Computed values

Compound, Symmetry, System, Method, Remark, Isotropic ⁶⁹Ga hyperfine coupling a [MHz], Axial ⁶⁹Ga hyperfine coupling b (A∥ = a + 2b) [MHz]
wurtzite GaN, P63mc, "Cd on Ga's site next to Cd on Ga's site, charge +1, spin 3/2, about C1 symmetry, nucleus: Ga with 4 N at 1.90 to 1.96 Å, 4.09 Å from the atom with the most spin", PBEsol on HSE06 geometries, the isotropic part lacks core polarization, -20.9, 0.77